Computed values

Task: estimate the r²SCAN result for Cl at an interstitial site in zirconia (ZrO2) [Pca2_1] (remark: the guest may have taken a host atom's site; this charge state isn't settled).
Answer: nearest-neighbor Cl-Zr distance (charge state +2) 2.40 Å